{"compound": "CaOsSiO5", "space_group": "C2/c", "method": "r2SCAN meta-GGA", "density ρ [g cm⁻³]": 5.98, "cohesion energy [eV/atom]": 6.03}
{"compound": "CuVF8", "space_group": "P-1", "method": "r²SCAN+U", "density ρ [g cm⁻³]": 3.40}
{"compound": "CaNi3Pt2", "space_group": "P6/mmm", "method": "r2SCAN meta-GGA", "density ρ [g cm⁻³]": 10.87, "cohesion energy [eV/atom]": 4.90, "DOS at the Fermi level [per eV per atom]": 0.775}
{"compound": "Os2NbGa", "space_group": "Fm-3m", "method": "r2SCAN meta-GGA", "density ρ [g cm⁻³]": 15.10, "cohesion energy [eV/atom]": 6.69, "DOS at the Fermi level [per eV per atom]": 0.065}